Computed values

Hf6CuZn5 [Immm], (001) surface, 13.8 Å film by hybrid DFT (HSE06) → work function 4.42 eV
TiPt3Si6 [No. 156], (11-20) slab, slab thickness = 7.6 Å by r2SCAN+SOC → work function 4.82 eV
Zr4ZnInC2 [P-6m2], (11-20) surface, 8.3 Å film by BEEF-vdW → work function 3.29 eV
ZrAsS [No. 71], (100) slab, slab thickness = 7.2 Å by r2SCAN+SOC → work function 4.27 eV
VW, (001) film, thickness ≈ 9 Å, indexed as {110} in the underlying cubic cell by MS-PBEl → work function 4.74 eV
Fe4PtNi, (110) film, about 8 Å thick (on the ordered crystal's own axes), with Ru for the outermost Fe by HSEsol (remark: doubtful) → work function 5.25 eV
TiV3 [No. 63], (001) slab, slab thickness = 4.2 Å by DFT (PBEsol) → work function 3.83 eV
delafossite AgInO2 [No. 166], (10-10) slab, slab thickness = 4.7 Å by WC → work function 5.39 eV
Ti2Ag3 [No. 129], (110) slab, slab thickness = 4.7 Å by PBEsol+SOC (remark: doubtful) → work function 4.30 eV
WRu2Si, (110) film, slab thickness of about 8 Å, surface indexed in the ordered cell by DFT (PBEsol) → work function 4.76 eV
AuIn8 [No. 139], (100) slab, slab thickness = 4.9 Å by DFT (r2SCAN) → work function 4.24 eV
MoIr5 [C2/m], (010) surface, 3.8 Å film by r2SCAN+D3(BJ)-ATM → work function 5.37 eV